Computed values

B2GP-PLYP-D3(BJ)//ωB97X-D3(BJ) run on the gas-phase ion-pair formation e⁻ + 1-C4F8 → CF3CFCFCF2⁺ + F⁻ + e⁻, parent molecule: octafluoro-1-butene (remark: not checked against measurements) finished: thermodynamic energy threshold E_thr at 0 K = 9.47 eV
CCSD(T)//ωB97X-D3(BJ) run on the gas-phase dissociative electron attachment e⁻ + SiH2(tBu) → SiH2⁻ + tBu (remark: not checked against measurements) finished: thermodynamic energy threshold E_thr at 0 K = 1.30 eV
PBE0-D3(BJ)//ωB97X-D3(BJ) run on gas-phase dissociative ionization e⁻ + CH2FCF2 → CH2=CF2 + F⁺ + 2 e⁻, parent molecule: 1,1,2-trifluoroethyl radical (remark: not checked against measurements) finished: thermodynamic energy threshold E_thr at 0 K = 19.50 eV
CCSD(T)//ωB97X-D3(BJ) run on the gas-phase ion-pair formation e⁻ + SnH2(NCMe) → SnH(NCMe)⁺ + H⁻ + e⁻, NCMe: acetonitrile (remark: not checked against measurements) finished: thermodynamic energy threshold E_thr at 0 K = 7.86 eV